Simulation summary

Hf3Ru2Fe [P4/mmm]
functional: MACE-MPA-0 (machine-learned potential)
G_H: 86.18 GPa
E_VRH: 223.7 GPa
elastic modulus C11: 341.2 GPa
elastic modulus C12: 104.8 GPa
elastic modulus C13: 109.1 GPa
elastic modulus C33: 331.3 GPa